{"formula": "amorphous In-Sc oxide (In:Sc = 5:1)", "xc": "r2SCAN meta-GGA", "remark": "a learned potential made the glass; not checked against measurements; sensitive to soft modes", "ionic part of the static dielectric constant": 14.0}
{"formula": "TiSi₂", "sg": "Fddd", "case": "migration of the Au interstitial, lattice parameters a < b < c", "xc": "optB86b-vdW on r²SCAN geometries", "remark": "not checked against measurements", "diffusion barrier along [110] [eV]": 0.87, "3D migration barrier [eV]": 0.95, "formation energy of the highest transition state for Au migration, referenced to bulk Au [eV]": 4.09}
{"formula": "gas-phase dissociative electron attachment e⁻ + HNMe2 → NHMe + CH3⁻", "case": "parent molecule: dimethylamine", "xc": "r²SCAN-D4//ωB97X-D3(BJ)", "remark": "not checked against measurements", "thermodynamic threshold (T = 0 K) [eV]": 3.18}
{"formula": "vapor-phase conversion of MoI₄ into MoH(NH₂)I₄ via NH₃ oxidative addition", "xc": "ωB97M-V//ωB97X-D3(BJ)", "remark": "this method missed its lab check on activation energies", "ΔH‡ (298 K, triplet path, vs. separated reactants) [kJ mol⁻¹]": 191.5}
{"formula": "clean (0001) facet of Ru", "case": "NH3 adsorbed on a full inhibitor layer of (dimethylamino)trimethylsilane (bound by SiMe3(NMe2) → SiC5H14N* + ½ H2; 1.9 per nm²), lateral cell area: 1.57 nm²", "xc": "rev-vdW-DF2//r²SCAN+rVV10", "remark": "r2SCAN+rVV10 missed its lab check on layers' densities and losses", "molecular E_ads, negative for exothermic adsorption [eV]": -0.67}
{"formula": "low-density amorphous InGaZnO₄ (5.24 g/cm³)", "case": "Zn atom (bonded to 4 O; 3.16 Å from the defect) at an O vacancy (charge 0; the missing O was bonded to 1 Ga and 2 Zn; nearest metals Ga at 1.4 Å, Zn at 1.6 Å, Zn at 2.4 Å, Zn at 3.2 Å and In at 3.5 Å)", "xc": "r2SCAN meta-GGA", "remark": "such values missed their lab check; a learned potential made the glass", "⁶⁷Zn NMR quadrupolar coupling parameter C_Q [MHz]": 38.4, "asymmetry η_Q of the quadrupole coupling tensor": 0.48}
{"formula": "Si-terminated fluorite-type NiSi₂(111) with one Ru adatom per surface cell", "case": "termination with the outermost layer 0.78 Å above the (Ni) layer beneath it, 151 Å² surface supercell", "xc": "r2SCAN meta-GGA", "remark": "not checked against measurements", "share of surface-reflected electrons that conserve k∥": 0.88, "electron band-switching probability on reflection": 0.26}
{"formula": "Si", "case": "Zn interstitial, +1 charge state with 1 unpaired e⁻", "xc": "DFT (PBEsol)", "diagonal element of the isotropic on-site force-constant matrix of Zn [eV/Å²]": 5.3}
{"formula": "Si dangling bond (backed by three C) with P in place of the Si near the interface of SiO2 on the polar faces of 4H-SiC (model 3)", "case": "0.7 Å inside 4H-SiC from interface 1, SiO₂/4H-SiC on the (0001) Si face", "xc": "HSE06 hybrid DFT", "remark": "one site in one model", "net magnetic moment (spin only) in charge state +2 [Bohr magnetons]": 0.00, "distance from the P atom to its nearest bonded neighbor, C, in the +2 charge state [Å]": 1.734, "q_IAO(P), charge state +2 [e]": 1.26}
{"formula": "clean MgO(100) slab", "case": "Cl atom (bonded to Mo, and to Mg of the surface) of intact adsorbed MoO2Cl2, surface coverage 0.71 nm⁻²", "xc": "r²SCAN on r²SCAN+rVV10 geometries", "remark": "a bond of the surface opens", "ground-state Bader charge of Cl [e]": -0.66, "Cl Bader charge (core-hole state, incl. hole charge) [e]": 0.02, "adsorbate's uptake of Bader electrons in response to core ionisation (overstates the charge transfer)": 0.18}
{"formula": "β-Si₃N₄", "sg": "P6₃/m", "case": "complex formed by C substituting for N and C substituting for Si, charge +2, C1 but nearly Cs symmetry, local vibrational mode: the highest of 3, shared by the defect's C and C", "xc": "HSE06 at r²SCAN's lattice", "wave number within the harmonic approximation [1/cm]": 1371}
{"formula": "Ruddlesden-Popper phase Sr₂TiO₄", "case": "biaxially strained (001) film, ε = +0.5%, space group I4/mmm", "xc": "DD-PBE0 on r²SCAN+rVV10 geometries", "remark": "not checked against measurements", "computed band-gap energy [eV]": 3.79}